DFT results

1. the gas-phase dissociation Zr(MeCp)(OMe) → Zr(OMe) + MeCp: r2SCAN-D4//ωB97X-D3(BJ) (remark: not checked against measurements) bond dissociation energy at 0 K 4.47 eV
2. In-Ga-Zn oxide (amorphous, 5:1:6 metal atomic ratio), Zn atom (bonded to 5 O; 3.66 Å from the defect) at an O vacancy holding two H (charge 0; as two H on metals; the missing O was bonded to 1 In, 1 Ga and 1 Zn; nearest metals Zn at 1.9 Å, Ga at 1.9 Å, In at 2.3 Å, Zn at 3.4 Å and Zn at 3.5 Å): HSE06 on r2SCAN geometries (remark: such values missed their lab check; a learned potential made the glass) electric quadrupole interaction constant C_Q(⁶⁷Zn) -25.4 MHz
3. gas-phase reaction HfCp(NH2)3 → HfCp(NH2)2 + NH2: a collision-limit estimate on r2SCAN-D4//PBE0-D3(BJ) (remark: not checked against measurements) log10 k_∞ (s⁻¹), upper bound, 200 °C -25.9, log10 k_∞ (s⁻¹), upper bound, 300 °C -18.2, log10 k_∞ (s⁻¹), upper bound, 400 °C -12.8
4. gas-phase dissociative electron attachment e⁻ + AlMe2(NMe3) → AlMe2⁻ + NMe3: PBE0-D3(BJ)//ωB97X-D3(BJ) (remark: not checked against measurements) thermodynamic threshold (T = 0 K) 0.22 eV
5. PtSi(011) surface reaction cyclo[C(CH3)(SiH)CHCHCHCH]* → cyclo[C(CH3)(Si)CHCHCHCH]* + H* (silicon termination, unit cell with b < a < c): rev-vdW-DF2 (remark: not checked against measurements) reaction energy relative to isolated adsorbed species, without coadsorbate interactions -0.28 eV
6. N2 adsorbed on bare cubic TaN(100), distorted, coverage 0.65 per nm², intact: RPBE (remark: the thin slab distorts; the surface is metastable, as it has a lower form) shortest interfacial N-Ta bond, adsorbate N to substrate Ta 2.03 Å
7. Hf(MeCp)2Me(OMe) adsorbed on Si0.5Ge0.5(100)-(2×1), with one H on each dimer atom, coverage 0.41 per nm², intact: ωB97M-V//r2SCAN+rVV10 (remark: not checked against measurements; one random arrangement of the alloy) E_ad (negative values indicate attraction to the surface) -0.82 eV
8. GaN in the flat-layer P6_3/mmc-type hexagonal structure (planarity imposed), 41.7% of cation sites occupied by In, stress-free, one quasi-random Ga28In20N48 cell: r2SCAN (remark: not checked against measurements) energy relative to the wurtzite phase 404.1 meV per formula unit
9. cubic MgO (Fm-3m), Cu_{Mg} defect, in its lowest form at each charge: HSE06 (remark: the supercell may bias an open shell's anisotropy; not checked against measurements) lowest principal elastic dipole moment at charge 0 (positive sign: defect expands the lattice) -2.4 eV, P_2 (q = 0), elastic dipole tensor eigenvalue with P_1 ≤ P_2 ≤ P_3 (positive for expansion) 0.1 eV, P_1 in the 0 charge state (elastic dipole principal values ordered P_1 ≥ P_2 ≥ P_3, positive for dilatation of the crystal) 3.5 eV
10. amorphous In-Ga-Zn oxide (In:Ga:Zn = 1:2:1), In atom (with a share of the trapped electrons; neighbours O at 2.10, 2.16, 2.28 and 2.45 Å; nearest metal Ga at 2.55 Å; 4.36 Å from the defect) at an O vacancy holding one H (charge -1; as H on metal; the missing O was bonded to 1 In, 1 Ga and 1 Zn; nearest metals In at 2.0 Å, Zn at 2.1 Å, Ga at 2.6 Å, Ga at 3.2 Å and Zn at 3.5 Å): LAK on r2SCAN geometries (remark: such values missed their lab check, which had only other elements; a learned potential made the glass; metals trap two of the electrons, and in HSE06 such forms are almost never as stable as charge +1; includes a lasting rearrangement of the glass) QCC C_Q for In-115 -386 MHz, EFG tensor asymmetry 0.51
11. amorphous InGaZnO4 (cooled at 270 K/ps), O atom (neighbours Ga at 1.86 Å (which has 4 O), In at 2.13 Å (4 O), In at 2.14 Å (5 O); 2.62 Å from the defect) at an O vacancy (charge +1; the missing O was bonded to 2 In, 1 Ga and 1 Zn; nearest metals Ga at 1.9 Å, Zn at 2.0 Å, In at 2.2 Å, In at 2.3 Å and In at 3.7 Å): r2SCAN (remark: a learned potential made the glass; it may ionize in a larger cell; this form is never the stable one in HSE06) s contribution to the local spin moment in the PAW sphere 0.013 electrons, p-orbital spin population in the atom's PAW sphere 0.022 electrons
12. BO* dissociation to B* and O* on the Al-terminated Al3Ti(110) surface: harmonic transition-state theory on optB88-vdW//rev-vdW-DF2 (remark: the same calculation in rev-vdW-DF2 missed its lab check on barriers; the surface itself rearranges) lg(k_rev/s⁻¹) at 300 °C, site-normalised, unit coverages 4.3
13. fluorine interstitial at the coincident-site interface joining the tetragonal polymorph of MoSi2(110) to the N-terminated TiN(111) face, one solute atom per 0.71 nm², matched at 4:9 surface cells, rotated by 0.1°, TiN strained by 0.9% and 0.6%: r2SCAN (remark: not checked against measurements; an idealized interface, with no sites tried inside the TiN; the fracture surfaces are metastable) free-surface segregation energy from an interstitial site in bulk MoSi2 (negative if bound), solute on the TiN fracture surface -6.37 eV
14. bare W(110), HfCl4 adsorbed on a full inhibitor layer of 1,2,4-triazole (bound by triazole → C2H3N3*; 2.7 per nm²), 1.48 nm² cell, gas at 10 Pa: transition-state theory on rev-vdW-DF2//r2SCAN+rVV10 (remark: not checked against measurements; with estimated vibrations) common logarithm of the fraction of sites occupied by the intact molecule at equilibrium at 250 °C, disregarding reactions -0.4
15. Al2O3 (amorphous, 7.2 surface OH per nm²), Al atom (bonded to 3 C, and to O of the surface) of intact adsorbed AlMe3, coverage 0.90 per nm²: r2SCAN ΔSCF on r2SCAN+rVV10 geometries (remark: its lab check passed, but had no case like this; one small patch, and a learned potential made the glass; the surface is metastable, as it has a lower form; at best metastable, as a reacted form is lower; a bond of the surface opens) Al 2p3/2 relative binding energy (substrate line set to zero) -2.20 eV, initial-state component of the Al 2p3/2 binding energy shift with respect to the substrate line -2.25 eV, ΔBE_final(Al 2p3/2) vs. substrate peak 0.05 eV
16. the gas-phase dissociative ionization e⁻ + GeF2Cl2 → GeF2Cl⁺ + Cl + 2 e⁻: ωB97M-V//ωB97X-D3(BJ) (remark: not checked against measurements) thermodynamic threshold (T = 0 K) 13.31 eV
17. Mn5Si3-type Ti5Si3, (10-10) top surface, current in that plane and perpendicular to [0001], single crystal with fully diffuse surfaces: r2SCAN + a Boltzmann size-effect model (remark: not checked against measurements; its bulk resistivity comes from a calculation that missed its lab check) ρ(295 K) of a square wire, w = h = 5 nm 111 μΩ-cm, ρ(295 K) of a square wire, w = h = 10 nm 84.9 μΩ-cm, ρ(295 K) of a square wire, w = h = 20 nm 72.2 μΩ-cm
18. a-SiO2 with an OH site density of 4.1 sites/nm², reaction O-H* + Ru(EtCp)2 → O-Ru(EtCp)* + EtCpH (Ru(EtCp)2 = bis(ethylcyclopentadienyl)ruthenium) at a full inhibitor layer of butanoic acid (bound by nPrCOOH + OH* → C4H7O2* + H2O; 3.4 per nm²), less one molecule per cell,, 1.45 nm² cell: HSE06-D3(BJ)//r2SCAN+rVV10 (remark: not checked against measurements; an unconfirmed saddle; one patch of a glass that a learned potential made; the slab has a lower form) apparent barrier (transition state vs. separated reactants) 1.38 eV, barrier height measured from the adsorbed state 2.17 eV
19. Ga2O3 glass, reaction Ga-O + H2O → Ga-OH + H-O of one molecule with one Ga-O bond, at one 1.84 Å bond picked as typical, with the attacked Ga bonded to 4 O, and the leaving O to 3 Ga at angles of 114° and 114° to the bond: transition-state theory on r2SCAN+rVV10 (remark: not checked against measurements; a learned potential made the glass; other bonds change too; the attacked bond doesn't fully break; no tunnelling or back reaction) log10 of the pre-exponential factor in s⁻¹ at 25 °C, including the zero-point contribution 14.8, log10 of the pre-exponential factor in s⁻¹ at 400 °C, including the zero-point contribution 13.9, log10 of the pre-exponential factor in s⁻¹ at 900 °C, including the zero-point contribution 13.6
20. CH3CHC(O)CHC(ads) → CH3CC(O)CHC(ads) + H(ads) on the Ru(0001) surface: RPBE//rev-vdW-DF2 (remark: not checked against measurements) reaction energy relative to isolated adsorbed species, without coadsorbate interactions 0.08 eV
21. Al(CH3)Cl2 on Rh(211): rev-vdW-DF2 (remark: some starts fell apart, so it may be short-lived) nearest-neighbour Al_ads–Rh_surf distance 2.49 Å, nearest-neighbour C_ads–Rh_surf distance 2.18 Å, nearest-neighbour Cl_ads–Rh_surf distance 2.42 Å, Al–C bond length in the adsorbate 2.28 Å, longest C-H bond length in the adsorbate 1.12 Å, longest Al-Cl bond length in the adsorbate 2.33 Å
22. two-atom system of uncharged Ne and Fe in free space, lowest electronic state found, head-on collision, by centre-of-mass energy: scalar-relativistic MP2 (remark: not checked against measurements) r_min at 1 eV 2.000 Å, r_min at 3 eV 1.626 Å, r_min at 10 eV 1.332 Å, r_min at 30 eV 1.084 Å, r_min at 100 eV 0.817 Å, r_min at 300 eV 0.589 Å
23. amorphous In-Ga oxide (In:Ga = 1:1), In atom (bonded to 5 O; 2.65 Å from the defect) at interstitial H (charge +1; as a hydroxyl; nearest metals In at 2.7 Å, Ga at 2.7 Å, In at 2.7 Å, Ga at 2.8 Å and In at 2.9 Å): LAK on r2SCAN geometries (remark: such values missed their lab check, which had only other elements; a learned potential made the glass; includes a lasting rearrangement of the glass; the sign means little, as η is near 1) QCC C_Q for In-115 177 MHz
24. α-PbO2-type TiO2 with 1 Y for Ti and 1 Sb for Ti in 8 formula units, lowest arrangement found, stress-free: HSE06 on r2SCAN+rVV10 geometries (remark: the same calculation in r2SCAN+rVV10 missed its lab check; these methods wrongly put other TiO2 phases below rutile; the α-PbO2-type cell's phonons weren't tested) total energy referenced to the rutile polymorph -39.5 meV per formula unit